compound & space group & case & theory & remark & CBM depth below vacuum [eV] \\
\hline
(11-20)-oriented ScAlO$_3$ surface & R3c, no. 161 & 7.7 Å thick & GGA-PBE & - & 2.88 \\
Bi$_2$Sb$_2$S$_3$Te$_3$ & - & ultrathin sheet & HSE & doubtful & 4.61 \\
(11-20)-oriented MgZnO$_2$ surface & R-3m, no. 166 & 9.0 Å thick & GGA-PBE & - & 3.64 \\
(11-20)-oriented CaCN$_2$ surface & R-3m, no. 166 & 7.4 Å thick & LAK & - & 1.55 \\